Calculated properties

BaO2 (Cmcm), -3.6% uniaxial strain along [010] by GAM → static permittivity 8.8 [experimental value: unstrained BaO2 (I4/mmm): static permittivity = 10.7 (298 K, at 2 MHz)]